V7Ta3Ge6 in P-62m, In incorporated on the Ge sublattice (next to 2 Ge, 2 Ta and 7 V), 1-in-12 replacement by PBEsol → substitution energy 2.03 eV